Computed values

tetragonal SnTiSr2O6 [I4/m] / rigid-ion Morse (force field) (remark: doubtful) / volume 12.7 Å³/atom